{"formula": "Rh6Ni5Pt3 intermetallic", "sg": "#38", "xc": "DFT-PBEsol", "atomic volume [Å³ per atom]": 13}